Computed values

* Sr2Au4ZnAl3 [P-4m2]: r²SCAN unscreened free-carrier plasma energy ħω_p 4.92 eV, lowest principal unscreened plasma frequency 3.98 eV, lowest plasmon frequency 8.44 eV, negative of the ratio of the real to the imaginary part of the permittivity at 633 nm 0.79, αs (opaque sample) 29 %, luminous transmittance of a 10 nm thick film 28 %
* La8Al2Sn [Immm]: r²SCAN unscreened free-carrier plasma energy ħω_p 2.35 eV, lowest plasmon frequency 11.25 eV, negative of the ratio of the real to the imaginary part of the permittivity at 633 nm 0.40, αs (opaque sample) 35 %, luminous transmittance of a 10 nm thick film 23 %, bandwidth of hyperbolic dispersion 0.00 eV